r2SCAN meta-GGA predicts that the arsenic vacancy near the interface between Al2O3 and In-terminated InAs(001) (2.0 Å into the InAs from interface 1, the upper cation-terminated (001) face of InAs against Al2O3) (remark: one site in one model; one charge is only metastable; includes a wider rearrangement of the stack; the defect moves or rebonds away from this site; the same calculation in HSE06 missed its lab check) has a (0/-1) charge transition level above the VBM of InAs of 0.73 eV, a (-1/-2) charge transition level above the VBM of InAs of 1.58 eV and a (-1/-3) charge transition level above the VBM of InAs of 1.24 eV.